First-principles data

α-AlF3(01-12) with one added AlF3 unit, reaction Al(N2H4)2* + 3 F* → AlF3(N2H4)2(g) at the added Al atom (originally bonded to 5 F), 1.92 nm² cell; r²SCAN+rVV10 (remark: not checked against measurements; a state may be metastable); etch product desorption energy 4.65 eV
anatase TiO2(101) fluorinated to 10.3 F per nm², reaction Ti(HCOO)* + 3 F* → Ti vacancy + TiF3(HCOO)(g) at a top Ti atom (originally bonded to 4 O and 2 F), lateral cell area of 1.16 nm²; r²SCAN+rVV10 (remark: not checked against measurements); etch product desorption energy 3.54 eV
SnF4(001), reaction Sn(CH3CN)2* + 4 F* → Sn vacancy + SnF4(CH3CN)2(g) at a top Sn atom (originally bonded to 6 F), 1.65 nm² cell; HSE06-D3(BJ)//r²SCAN+rVV10 (remark: not checked against measurements; a state may be metastable); etch product desorption energy 4.15 eV
(101) surface of ZnF2, reaction ZnCl* + F* → Zn vacancy + ZnFCl(g) at a top Zn atom (originally bonded to 5 F), lateral cell area of 1.32 nm²; HSE06-D3(BJ)//r²SCAN+rVV10 (remark: not checked against measurements); etch product desorption energy 3.25 eV
fluorinated (-111) facet of m-ZrO2 carrying 18.0 F per square nanometre, reaction Zr(OH)4* → Zr vacancy + Zr(OH)4(g) at a top Zr atom (originally bonded to 6 F; already out on the surface, 6.4 Å from its lattice site), 1.33 nm² cell of a rebuilt version of the surface; RPBE//r²SCAN+rVV10 (remark: not checked against measurements; a state may be metastable; the surface has many rebuilt forms, and lower ones may exist; the surface is metastable, as it has a lower form); etch product desorption energy 1.18 eV
fluorinated α-Al2O3(0001) with 15.3 F/nm², reaction Al(OiPr)3* → Al vacancy + Al(OiPr)3(g) at a top Al atom (originally bonded to 3 O and 3 F), lateral cell area of 1.37 nm²; rev-vdW-DF2//r²SCAN+rVV10 (remark: not checked against measurements; a state may be metastable); etch product desorption energy 2.68 eV
amorphous HfOF2, reaction Hf(py)2* + 4 F* → Hf vacancy + HfF4(py)2(g) (py = pyridine) at a top Hf atom (originally bonded to 6 F), 1.39 nm² cell; rev-vdW-DF2//r²SCAN+rVV10 (remark: not checked against measurements; a state may be metastable; one site of one small amorphous model); etch product desorption energy 2.89 eV
HfF4(100), reaction Hf(NH2)2* + 2 F* → Hf vacancy + HfF2(NH2)2(g) at a top Hf atom (originally bonded to 6 F), 1.52 nm² cell; rev-vdW-DF2//r²SCAN+rVV10 (remark: not checked against measurements); etch product desorption energy 3.46 eV